- Ni3Ga2Ge (P-6m2): r2SCAN magnetic moment 0.00 μ_B/atom
- YBiSc2(BO3)4 (P-1): r2SCAN magnetic moment 0.00 μ_B/atom
- ZrGe (Cmcm): r2SCAN magnetic moment 0.00 μ_B/atom
- ZrCuSiAs (P4/nmm): r2SCAN magnetic moment 0.00 μ_B/atom
- ZnSn(BO3)2 (R-3): HSE06 magnetic moment 0.00 μ_B/atom
- Rb2Ba4Sr2Ti7O20Cl2 (Fmm2): r²SCAN+rVV10 magnetic moment 0.00 μ_B/atom
- BaLaO (P4/nmm): r2SCAN (remark: the magnetic order is undecided) magnetic moment 0.00 μ_B/atom
- IrS2 (Pnma): r2SCAN magnetic moment 0.00 μ_B/atom
- Lu5CdSc5SiO18 (Pc): r2SCAN magnetic moment 0.00 μ_B/atom
- Ni2Pt (P4/mmm): r2SCAN (remark: the magnetic order is undecided) magnetic moment 0.61 μ_B/atom
- PdAl4F15 (C2/c): r2SCAN (remark: the magnetic order is undecided) magnetic moment 0.05 μ_B/atom
- BaAl2Se4 (I-4): r²SCAN+rVV10 magnetic moment 0.00 μ_B/atom
- HfSiTe (P4/ncc): r²SCAN+D4 magnetic moment 0.00 μ_B/atom
- LaRhPdP (Cmcm): r2SCAN magnetic moment 0.00 μ_B/atom
- Pt7Cu3Al2 (C2/m): r2SCAN magnetic moment 0.00 μ_B/atom
- Na11V4O16 (Pm): r²SCAN+U (remark: the magnetic order is undecided) magnetic moment 0.03 μ_B/atom
- CsTi15O6N12 (P-31m): r2SCAN magnetic moment 0.00 μ_B/atom
- CaNiSi (P2_1/c): r2SCAN magnetic moment 0.00 μ_B/atom
- LiBa2GaO4 (P3221): r2SCAN magnetic moment 0.00 μ_B/atom
- InAs3O6 (P2_1): HSE06 magnetic moment 0.00 μ_B/atom
- Cr2TeO6 (P42/mnm): HSE06 magnetic moment 0.00 μ_B/atom
- TiGeSi10N16 (Pm): r2SCAN magnetic moment 0.00 μ_B/atom
- Y3Au4Zn2 (Amm2): r2SCAN magnetic moment 0.00 μ_B/atom
- KTmZrSe4 (P-1): r²SCAN+rVV10 (remark: 4f moments left out) magnetic moment 0.00 μ_B/atom